Simulation summary

pristine (001) facet of m-HfO2, F atom (bonded to B, and to Hf of the surface; F-B 1.57 Å, F-surface Hf 2.08 Å) of intact adsorbed BF3, adsorbate coverage of 0.95 per nm² by PBEsol ΔSCF on r²SCAN+rVV10 geometries (remark: not checked against measurements; the surface is metastable, as it has a lower form; partly dissociated, with a bond stretched by over 18%; at best metastable, as a reacted form is lower; a bond of the surface opens) -> core-level F 1s binding-energy shift (relative to F bonded to B in gaseous BF3) -2.32 eV